## interstitial C near the SiO2/4H-SiC interfaces on both polar faces, interface 2 between 4H-SiC (C face, (000-1)) and amorphous SiO2, 0.9 Å into the SiO2, bonded to 2 O + 1 Si at charge +1, to 2 O + 2 Si at charge -2
HSE06 results
remark: one site in one model; shallow levels aren't counted; includes a wider rearrangement of the stack
stable net charge throughout the forbidden gap of the 4H polytype of SiC: 0.00 e